Simulation summary

According to DFT-r2SCAN, O at the asymmetric 31° grain boundary (-5 -3 4)/(-3 2 1) in θ-CuAl2 (lowest-energy solute arrangement identified, 1.81 per nm²) has a closest O-Al approach of 1.78 angstrom and an average Voronoi volume of the O solute atoms of 11.2 Å3.
At the DFT-r2SCAN level, the interstitially O-doped asymmetric Σ75 52.2° (3 $\bar{4}$ 0)/(2 $\bar{1}$1 10) GB of CsCl-type RuAl (rank 16 among 127 sites, lowest MLIP energy first, solute density 0.75 nm⁻²) shows a closest O-Al approach of 1.81 angstrom, a Bader partial charge on the O solute of -1.47 e and an oxygen solute atomic volume from Voronoi tessellation of 11.3 Å3.
At the DFT-r2SCAN level, oxygen diffusing interstitially in TiAl (P4/mmm) (at the energy maximum along the (001) in-plane migration path, 4 Al and 2 Ti around O) (remark: run without spin, though r2SCAN would give the crystal moments) shows a d$_{min}$(O-Al) of 1.89 angstrom, a d$_{min}$(O-Ti) of 2.04 angstrom, a distance from O to the nearest ideal Al lattice site of 1.71 angstrom and an oxygen hopping distance of 1.99 angstrom.